DFT results

We ran vdW-DF-cx on tetragonal Ga2 In1 N4 Sc1 in P-42m and found that its computed E_g (direct) is 1.843 eV.